formula	space group	theory	density of states within about 0.2 eV of the Fermi level [states/eV per atom]	mean Fermi velocity [10⁵ m/s]
rhombohedral NbMn	#166	TPSS	0.972	4.549